Calculated properties

With DFT (r2SCAN), we obtain for SnGeSe2 (space group P4/mmm, no. 123) a heat of formation of -0.24 eV per atom.
Calculations on GaInSeTe (space group P-6m2, no. 187) with PBE+D3(BJ) yield a heat of formation of -0.35 eV per atom.